Calculations on an isolated Ru adatom at the B-type step (triangular microfacet) on Hf(0001) with transition-state theory on PBEsol (remark: the same calculation in r2SCAN+rVV10 missed its lab check on barriers; the adatom is metastable, as it's lower once it enters or rearranges the surface; only a scale, as the barrier is under 3 kT) yield a rate per path of hopping along the step's foot (25 °C) of 1.6e+11 s⁻¹, a rate per path of hopping along the step's foot (100 °C) of 2.7e+11 s⁻¹, a rate per path of hopping along the step's foot (250 °C) of 5.2e+11 s⁻¹ and a rate per path of hopping along the step's foot (400 °C) of 7.5e+11 s⁻¹.
Calculations on an isolated Zn adatom at the B-type step (triangular microfacet) on Au(111) with transition-state theory on PBEsol with r2SCAN+rVV10's prefactor (remark: the same calculation in r2SCAN+rVV10 missed its lab check on barriers; only a scale, as the barrier is under 3 kT) yield a rate per path of hopping along the step's foot (400 °C) of 1.4e+11 s⁻¹.